At the r²SCAN level, TaWN2 in No. 25 ((001) biaxial strain, ε_∥ = +1.5%, ε_⊥ = 0) shows an average nearest-neighbor distance of 2.219 Å, a shortest W–neighbor distance in the first coordination shell of 2.214 Å and a longest W–neighbour distance in the first coordination sphere of 2.244 Å. At the PBEsol level, a sheet of TiSe2 shows an average nearest-neighbor distance of 2.534 Å, a distance between the outermost atomic planes of 3.114 Å, an a-axis length of 3.463 Å and a mean bond length between the Se site and its 3 nearest neighbours of 2.534 Å. At the PBEsol level, W2MoSi6 in No. 21 ((100) biaxial strain, ε_∥ = +1.5%, ε_⊥ = 0) shows an average nearest-neighbor distance of 2.587 Å, a shortest Mo–neighbor distance in the first coordination shell of 2.594 Å and a longest Mo–neighbour distance in the first coordination sphere of 2.713 Å. According to PBE+D3(BJ), WV2ReS8 in No. 187 (+1.5% shear, axes [1-100] and [0001]) has an average nearest-neighbor distance of 2.368 Å, a shortest W–neighbor distance in the first coordination shell of 2.405 Å and a longest W–neighbour distance in the first coordination sphere of 2.407 Å. According to PBEsol, rammelsbergite (NiAs2) in Pnnm (+3.6% uniaxial strain along [010], other dimensions held) has an average nearest-neighbor distance of 2.386 Å, a shortest Ni–neighbor distance in the first coordination shell of 2.386 Å and a longest Ni–neighbour distance in the first coordination sphere of 2.389 Å. According to PBE, TiNbCo4 in No. 216 ((001) biaxial strain, ε_∥ = +1.5%, ε_⊥ = 0) has an average nearest-neighbor distance of 2.506 Å, a shortest Nb–neighbor distance in the first coordination shell of 2.782 Å and a longest Nb–neighbour distance in the first coordination sphere of 2.925 Å. At the r²SCAN level, Ta3AlC2 MAX phase ((0001) biaxial strain, ε_∥ = +3.6%, ε_⊥ = 0) shows an average nearest-neighbor distance of 2.347 Å, a shortest Al–neighbor distance in the first coordination shell of 2.918 Å and a longest Al–neighbour distance in the first coordination sphere of 3.200 Å. At the LDA level, CuAsN2 in No. 122 (using the CuPN2 cell parameters) shows an average nearest-neighbor distance of 1.786 Å and a mean bond length between the As site and its 4 nearest neighbours of 1.745 Å. According to PBE, MgSc2SiO6 in No. 187 (using the MgIn2SiO6 cell parameters) has an average nearest-neighbor distance of 1.918 Å and a mean bond length between the Sc site and its 3 nearest neighbours of 2.068 Å. According to PBE, TaMo2Cu2Al6 in No. 8 ((001) biaxial strain, ε_∥ = +1.6%, ε_⊥ = 0) has an average nearest-neighbor distance of 2.639 Å, a shortest Mo–neighbor distance in the first coordination shell of 2.632 Å and a longest Mo–neighbour distance in the first coordination sphere of 3.003 Å. At the PBE level, ZrTi2PtSi4 in No. 6 (uniaxial [010] strain of +3%, laterally clamped) shows an average nearest-neighbor distance of 2.612 Å, a shortest Zr–neighbor distance in the first coordination shell of 2.702 Å and a longest Zr–neighbour distance in the first coordination sphere of 2.743 Å. According to PBEsol, VSiC2 in No. 156 (using the NbSiC2 cell parameters) has an average nearest-neighbor distance of 1.972 Å and a mean bond length between the V site and its 4 nearest neighbours of 2.020 Å. At the PBEsol level, a sheet of PbSnGeSe4 shows an average nearest-neighbor distance of 2.724 Å, a distance between the outermost atomic planes of 10.46 Å, an a-axis length of 3.935 Å and a mean first-shell distance ⟨R⟩ for the Se site of 2.772 Å. At the PBEsol level, an atomically thin sheet of VPS4 shows an average nearest-neighbor distance of 2.110 Å, a distance between the outermost atomic planes of 3.754 Å, an a-axis length of 6.822 Å, a lattice constant b of 11.01 Å and a mean bond length between the V site and its 6 nearest neighbours of 2.409 Å. According to PBEsol, Pb2FeNbO6 in P4/mmm (on the lattice of Ba2FeNbO6) has an average nearest-neighbor distance of 2.134 Å and a mean bond length between the Pb site and its 12 nearest neighbours of 2.867 Å. At the PBE+D3(BJ) level, Al2NP in No. 160 (+3.38% shear, axes [0001] and [1-100]) shows an average nearest-neighbor distance of 2.022 Å, a shortest N–neighbor distance in the first coordination shell of 1.899 Å and a longest N–neighbour distance in the first coordination sphere of 2.062 Å.